Calculated properties

Task: estimate the HSE06 result for the Zr–Ti complex (Zr_Hf–Ti_Hf) in ferroelectric orthorhombic hafnium oxide (charge +1, spin 1/2, about C1 symmetry, nucleus: Hf with 7 O at 2.02 to 2.22 Å, 3.16 Å from the atom with the most spin) (remark: hardly checked against measurements for such a metal; a lower, rearranged state exists; the electron may be partly the host's own; the isotropic part lacks core polarization).
Answer: isotropic ¹⁷⁷Hf hyperfine coupling a -4.49 MHz and axial ¹⁷⁷Hf hyperfine coupling b (A∥ = a + 2b) 0.18 MHz